| formula | case | theory | remark | quadrupole coupling C_Q of ¹⁷O [MHz] | field-gradient asymmetry η |
|---|---|---|---|---|---|
| reduced-density amorphous InGaZnO4 (ρ = 5.24 g cm⁻³) | O atom (bonded to 1 In, 1 Ga and 1 Zn; 3.32 Å from the defect) at an O vacancy (charge +2; the missing O was bonded to 1 In, 1 Ga and 1 Zn; nearest metals In at 2.2 Å, Zn at 2.7 Å, Ga at 2.8 Å, Zn at 3.0 Å and Zn at 3.2 Å) | r2SCAN meta-GGA | such values missed their lab check; a learned potential made the glass | 4.64 | 0.54 |